Simulation summary

With hybrid DFT (HSE06), we obtain for a thin (10-10)-oriented layer of Al3Ga2IrSc3 (thickness ≈ 12 Å, indices referred to the ordered cell) a mean density of states in a window of roughly ±0.2 eV centred on EF of 0.383 states/eV per atom.